DFT results

Ta2WRu in Fm-3m by DFT-r2SCAN → minimum optical phonon frequency ω_min at the Γ point (imaginary modes negative) 166.9 1/cm
orthorhombic SnPb2SiO8 in Immm by r2SCAN+rVV10 → theoretical minimum direct energy gap 0.396 eV
rhombohedral NiCrF6 in R-3 by DFT-HSE06 → D_calc 3.804 g/cc, average nearest-neighbor distance 1.840 angstrom, unit cell dimension a 5.072 angstrom, lattice constant c 13.21 angstrom, average distance from the Cr site to its 6 nearest neighbors 1.817 angstrom
Mo2PtCu in Pmm2 by DFT-HSE06 → E_f 0.0 eV/atom